Simulation summary

When Sb adsorbed on free-standing monolayer 1T-SnSe2 is calculated with HSE06 (remark: a carrier spreads over the cell; such sites, shapes and spins missed their lab check), the net spin moment (charge 0) is 1 μB, the distance from the Sb atom to its nearest neighbour, Se (charge 0) is 2.73 Å, the height of the Sb atom above the sheet's outer atomic plane (charge 0) is 0.69 Å and the Bader charge of the Sb atom (charge 0) is 0.76 e.

We ran HSE06 on Sn-substitutional C in freestanding ML 1T-SnS2 (remark: such sites, shapes and spins missed their lab check) and found that its net spin moment (charge +2) is 0.0 μB, its distance from the C atom to its nearest neighbour, S (charge +2) is 1.83 Å, its Bader charge of the C atom (charge +2) is -0.29 e, its net spin moment (charge +1) is 1 μB, its distance from the C atom to its nearest neighbour, S (charge +1) is 1.83 Å and its Bader charge of the C atom (charge +1) is -0.28 e.

When O interstitial near the amorphous Al2O3/amorphous InGaZnO4 interface (within amorphous InGaZnO4, 2.3 Å off interface 1, attached to 2 O in charge state q = +2, to 2 Ga and 1 Zn in charge state q = -2) is calculated with HSE06 (remark: one site in one model; the defect moves or rebonds away from this site), the net spin moment (charge state -2) is 0.00 μB, the length of the O atom's shortest bond, to Ga (charge state -2) is 1.803 Å and the intrinsic atomic orbital (IAO) charge of the O atom (charge state -2) is -0.91 e.

We ran HSE06 on potassium ad-atom on a single freestanding sheet of 2H-phase MoSe2 (remark: such sites, shapes and spins missed their lab check) and found that its net spin moment (charge +1) is 0.0 μB, its distance from the K atom to its nearest neighbour, Se (charge +1) is 3.35 Å, its height of the K atom above the sheet's outer atomic plane (charge +1) is 2.75 Å, its Bader charge of the K atom (charge +1) is 0.92 e, its net spin moment (charge 0) is 1 μB and its distance from the K atom to its nearest neighbour, Se (charge 0) is 3.23 Å.

We ran HSE06 on O vacancy in the vicinity of the a-InGa3Zn2O8/a-HfO2 interface (3-coordinated site (all Hf) in amorphous HfO2, 3.0 Å away from interface 2) (remark: one site in one model) and found that its net spin moment (charge state +1) is 1 μB, its shortest distance across the vacancy, Hf-Hf (charge state +1) is 3.65 Å and its largest Hirshfeld spin of one atom, on Hf (charge state +1) is 0.34 μB.

When a Ga vacancy near the interface of Al2O3 on GaN(0001) (3.4-Å depth in GaN relative to interface 1, (0001) (Ga-polar) GaN face adjoining Al2O3, bonded to 4 N atoms) is calculated with HSE06 (remark: one site in one model), the net spin moment (charge state -1) is 2 μB, the shortest distance across the vacancy, N-N (charge state -1) is 3.45 Å and the largest Hirshfeld spin of one atom, on N (charge state -1) is 0.75 μB.

We ran HSE06 on O vacancy in the vicinity of the a-InGaZnO4/a-HfO2 interface (3-coordinated site (all Hf) in amorphous HfO2, 1.8 Å away from interface 1) (remark: one site in one model) and found that its net spin moment (charge state +2) is 0.00 μB and its shortest distance across the vacancy, Hf-Hf (charge state +2) is 3.65 Å.

We ran HSE06 on interstitially incorporated H close to where the SiO2 film meets the 4H-SiC(1-100) substrate (0.1 Å into the 4H-SiC from interface 1, bonded to 1 O at charge +1, bonded to 1 O at charge -1) (remark: one site in one model; its depth differs with its charge) and found that its net spin moment (charge state +1) is 0.00 μB, its length of the H atom's shortest bond, to O (charge state +1) is 1.042 Å and its intrinsic atomic orbital (IAO) charge of the H atom (charge state +1) is 0.40 e.

We ran r2SCAN+rVV10 on a single oxygen atom on a perfect, unsupported monolayer of hexagonal BN (at the point of landing) and found that its net spin moment is 0.00 μB.

We ran r2SCAN on interstitial Au in a-Si:H with 10 at.% H (net charge 0, mean of the cells) (remark: a learned potential made the glass; charge or spin leaves the guest in some cells) and found that its net spin moment (at the start of migration) is 1 μB, its distance from Au to its nearest atom (at the start of migration) is 2.28 Å and its strain energy of the glass (at the start of migration) is 0.81 eV.

When a Si vacancy near the heterointerface of Si0.5Ge0.5 coherently grown on Si(001) (3.4 Å on the Si side of interface 1, site bonded to 4 Si atoms) is calculated with HSE06 (remark: one site in one model), the net spin moment (charge state 0) is 0.00 μB and the shortest distance across the vacancy, Si-Si (charge state 0) is 2.95 Å.

We ran HSE06 on DB_As (back bonds to two Ga and one In) near the interface of Al2O3 with (110)-oriented In0.5Ga0.5As (1.0-Å depth in In0.5Ga0.5As relative to interface 2, where the lower (110) face of In0.5Ga0.5As meets Al2O3) (remark: one site in one model) and found that its net spin moment (charge state -1) is 0.00 μB, its length of the As atom's shortest bond, to Ga (charge state -1) is 2.411 Å and its intrinsic atomic orbital (IAO) charge of the As atom (charge state -1) is -0.26 e.

We ran HSE06 on a Si dangling bond (backed by two N and one O) with added O near the interface of SiO2 on Si3N4 (0.7 Å from interface 2 on the amorphous Si3N4 side) (remark: one site in one model; the passivant also bonds to other atoms) and found that its net spin moment (charge state -1) is 0.00 μB, its length of the O atom's shortest bond, to Si (charge state -1) is 1.599 Å and its intrinsic atomic orbital (IAO) charge of the O atom (charge state -1) is -0.92 e.

When a Si dangling bond (backed by three Si) near the interface of SiO2 on Si(001) under 1.5% biaxial compression (located in Si, interface 2 at a distance of 0.9 Å) is calculated with HSE06 (remark: one site in one model), the net spin moment (charge state 0) is 1 μB, the length of the Si atom's shortest bond, to Si (charge state 0) is 2.327 Å, the intrinsic atomic orbital (IAO) charge of the Si atom (charge state 0) is -0.01 e and the largest Hirshfeld spin of one atom, on Si (charge state 0) is 0.56 μB.

We ran HSE06 on O on B's site beside Cl on N's site in free-standing monolayer h-BN (remark: the same atoms are lower as another defect; such sites, shapes and spins missed their lab check) and found that its net spin moment (charge +1) is 0.0 μB, its distance from the O atom to its nearest neighbour, N (charge +1) is 1.43 Å, its Bader charge of the O atom (charge +1) is -0.41 e, its distance from the Cl atom to its nearest neighbour, B (charge +1) is 1.89 Å, its Bader charge of the Cl atom (charge +1) is -0.68 e and its net spin moment (charge 0) is 1 μB.

We ran HSE06 on interstitial oxygen near the Si4O5N2/Si(001) heterointerface (5.0 Å into the amorphous Si4O5N2 from interface 2, bonded to 1 N + 1 Si at charge 0, bonded to 2 Si at charge -2) (remark: one site in one model; its depth differs with its charge) and found that its net spin moment (charge state -1) is 1 μB, its length of the O atom's shortest bond, to Si (charge state -1) is 1.663 Å, its intrinsic atomic orbital (IAO) charge of the O atom (charge state -1) is -0.80 e and its largest Hirshfeld spin of one atom, on N (charge state -1) is 0.50 μB.

When an O vacancy near the SiO2/Si0.5Ge0.5(001) interface, with Si0.5Ge0.5 strained to Si (2-coordinated site (all Si) in amorphous SiO2, 0.7 Å away from interface 2) is calculated with HSE06 (remark: one site in one model), the net spin moment (charge state +1) is 1 μB, the shortest distance across the vacancy, Si-Si (charge state +1) is 4.27 Å and the largest Hirshfeld spin of one atom, on Si (charge state +1) is 0.56 μB.

When a vacant O site near the interface of SiO2 on both polar faces of GaN (4.1 Å deep in a-SiO2 on N-face GaN (000-1), interface 2, 2 Si neighbours) is calculated with HSE06 (remark: one site in one model), the net spin moment (charge state +2) is 0.00 μB and the shortest distance across the vacancy, Si-Si (charge state +2) is 3.83 Å.

When O vacancy in the vicinity of the a-In3GaZn2O8/a-HfO2 interface (distance to interface 2 = 1.6 Å, in a-In3GaZn2O8, nearest neighbors 1 × Hf, 2 × In, 1 × Zn) is calculated with HSE06 (remark: one site in one model), the net spin moment (charge state +2) is 0.00 μB and the shortest distance across the vacancy, Zn-In (charge state +2) is 3.34 Å.

When an O vacancy with added NH near the interface of amorphous Al2O3 on amorphous In3GaZn2O8 (0.4 Å into the amorphous In3GaZn2O8 from interface 1) is calculated with HSE06 (remark: one site in one model), the net spin moment (charge state +1) is 1 μB and the largest Hirshfeld spin of one atom, on N (charge state +1) is 0.73 μB.

When O interstitial near the amorphous HfO2/amorphous InGaZn4O7 interface (within amorphous HfO2, 1.2 Å off interface 1, attached to 2 O in charge state q = +2, to 2 Hf and 1 Zn in charge state q = -2) is calculated with HSE06 (remark: one site in one model; its depth differs with its charge), the net spin moment (charge state +2) is 0.00 μB, the length of the O atom's shortest bond, to O (charge state +2) is 1.397 Å and the intrinsic atomic orbital (IAO) charge of the O atom (charge state +2) is -0.01 e.

When an O vacancy–NH complex near the amorphous SiO2/amorphous InGaZnO4 interface (model 2) (0.5 Å from interface 2 on the amorphous InGaZnO4 side) is calculated with HSE06 (remark: one site in one model), the net spin moment (charge state 0) is 0.00 μB.

When a single silicon atom on a perfect, unsupported monolayer of hexagonal BN (at the point of landing) is calculated with rev-vdW-DF2 on r2SCAN+rVV10 geometries, the net spin moment is 2 μB.

When a Ga vacancy with added 2 H near the interface of amorphous Al2O3 on amorphous InGa3Zn2O8 (2.2 Å into the amorphous InGa3Zn2O8 from interface 1) is calculated with HSE06 (remark: one site in one model), the net spin moment (charge state +1) is 0.00 μB.

When N on Se's site in free-standing monolayer 1T-PtSe2 is calculated with HSE06 (remark: such sites, shapes and spins missed their lab check), the net spin moment (charge +1) is 0.0 μB, the distance from the N atom to its nearest neighbour, Pt (charge +1) is 2.05 Å, the Bader charge of the N atom (charge +1) is -0.64 e, the net spin moment (charge 0) is 1 μB, the distance from the N atom to its nearest neighbour, Pt (charge 0) is 2.10 Å and the Bader charge of the N atom (charge 0) is -0.68 e.

When V_O near the GeO2/Ge(001) interface (2-coordinated site (all Ge) in amorphous GeO2, 0.1 Å away from interface 2) is calculated with HSE06 (remark: one site in one model), the net spin moment (charge state -1) is 1 μB, the shortest distance across the vacancy, Ge-Ge (charge state -1) is 3.59 Å and the largest Hirshfeld spin of one atom, on Ge (charge state -1) is 0.51 μB.

When substitutional V at the W site in freestanding monolayer 2H-WSe2 under 2% biaxial tensile strain is calculated with HSE06 (remark: such sites, shapes and spins missed their lab check), the net spin moment (charge -1) is 0.0 μB, the distance from the V atom to its nearest neighbour, Se (charge -1) is 2.48 Å and the Bader charge of the V atom (charge -1) is 1.31 e.

We ran HSE06 on an interstitial of N within the atomic layer of free-standing single-layer MoSi2N4 (remark: the same atoms are lower as another defect; such sites, shapes and spins missed their lab check) and found that its net spin moment (charge +1) is 0.0 μB, its net spin moment (charge 0) is 1 μB and its net spin moment (charge -1) is 0.0 μB.

When an Si2N• center near the Si3N4/Si(001) interface (located in Si, interface 1 at a distance of 0.7 Å) is calculated with HSE06 (remark: one site in one model), the net spin moment (charge state -1) is 0.00 μB, the length of the N atom's shortest bond, to Si (charge state -1) is 1.63 Å and the intrinsic atomic orbital (IAO) charge of the N atom (charge state -1) is -1.16 e.

We ran HSE06 on iodine ad-atom on a single freestanding sheet of 2H-phase MoS2 (remark: such sites, shapes and spins missed their lab check) and found that its net spin moment (charge +1) is 0.0 μB, its distance from the I atom to its nearest neighbour, S (charge +1) is 2.38 Å, its height of the I atom above the sheet's outer atomic plane (charge +1) is 2.30 Å, its Bader charge of the I atom (charge +1) is 0.28 e, its net spin moment (charge 0) is 1 μB and its distance from the I atom to its nearest neighbour, S (charge 0) is 2.91 Å.

When an O vacancy near the interface of m-HfO2(001) on a-SiO2 (0.2 Å into the monoclinic HfO2 from interface 1, at a site bonded to 2 Hf + 1 Si) is calculated with HSE06 (remark: one site in one model), the net spin moment (charge state -2) is 0.00 μB, the shortest distance across the vacancy, Si-Hf (charge state -2) is 2.88 Å and the largest Hirshfeld spin of one atom, on Hf (charge state -2) is 0.08 μB.

When a single Nb-for-Zr substitution in a free-standing monolayer of beta-ZrNCl is calculated with HSE06 (remark: a carrier spreads over the cell; such sites, shapes and spins missed their lab check), the net spin moment (charge 0) is 1 μB, the distance from the Nb atom to its nearest neighbour, N (charge 0) is 2.00 Å and the Bader charge of the Nb atom (charge 0) is 2.46 e.